{"compound": "La5CoGa2", "space_group": "Pbam", "method": "DFT (r2SCAN)", "magnetic moment [μB/atom]": 0.00}
{"compound": "B7O2N5F2", "space_group": "P21", "method": "DD-r2SCANH", "excess of the least direct gap over the band gap by DD-r2SCANH [eV]": 0.11}
{"compound": "HgSnBi2", "space_group": "Pmmn", "system": "(001) facet", "method": "r2SCAN+rVV10", "work function [eV]": 4.32}
{"compound": "NbMo4As4", "space_group": "I4/m", "method": "DFT (r2SCAN)", "density [g/cm³]": 8.30, "energy above competing phases [meV/atom]": 3, "cohesive energy [eV/atom]": 4.90, "states at Fermi level [per eV per atom]": 0.30}
{"compound": "Ti4S5", "space_group": "P63/mmc", "system": "(0001) facet", "method": "r2SCAN+rVV10", "surface energy [J/m2]": 0.22}
{"compound": "Ni3Sn-type LaAl3", "system": "(11-20) facet", "method": "DFT (r2SCAN)", "surface energy [J/m2]": 1.18}
{"compound": "Mo2ReAsTe3", "space_group": "P-1", "method": "DFT (r2SCAN)", "magnetic moment [μB/atom]": 0.00}
{"compound": "2H-NbTe2", "space_group": "P63/mmc", "system": "no spin", "method": "r2SCAN+rVV10", "formation energy [eV/atom]": -0.53}